First-principles data

1. V_O with added N near the a-Al₂O₃/a-In₃GaZn₂O₈ interface, 2.6 Å into the amorphous In3GaZn2O8 from interface 1: hybrid DFT (HSE06) (remark: one site in one model; a metastable level; the glass itself may hold the carrier; the defect moves or rebonds away from this site; includes a wider rearrangement of the stack; this method missed its lab check) thermodynamic charge-state transition energy (+4/+3) measured from the valence band top of amorphous In₃GaZn₂O₈ 2.14 eV
2. [Ta(C₃H₄O₃)(OH)₄]⁻ anion in water, distorted octahedral, singlet, ligand bound by 1 alcohol O and 1 carboxyl O; ligand, in any protonation state: L-lactate: ωB97M-V/SMD//B3LYP-D4 with no outer waters highest occupied orbital eigenvalue εH -9.790 eV, lowest virtual orbital energy εL (possibly a diffuse state) 0.849 eV, continuum solvation energy -286.5 kJ mol⁻¹, molecular dipole moment referenced to the center of mass 6.97 D
3. (2×1)-reconstructed Ge(100) surface with each dimer capped by one SH and one H and all SH on the same side of the row, band of the Ge-S stretch of SH bonded to Ge (2 modes per cell) at the reacting site after the step S-H* + Hf(NMe2)4 → S-Hf(NMe2)3* + HNMe2, 1.3 nm² cell: r2SCAN+rVV10 (remark: the product may have lower forms) intensity-weighted mean harmonic frequency 369 cm-1, harmonic wavenumber with deuterium substituted for hydrogen 365 cm-1
4. antipolar orthorhombic Hf₀.₅Zr₀.₅O₂ (space group Pbca) with an anion-site N fraction of 3.12% and a compensating O-site vacancy fraction of 1.56%, clamped to the polar phase's (111) plane at +2% biaxial strain, in its own lowest orientation, one quasi-random Hf16Zr16O61N2 cell: HSE06 on r2SCAN+rVV10 geometries (remark: not checked against measurements) calculated energy gap (counting any defect levels) 4.62 eV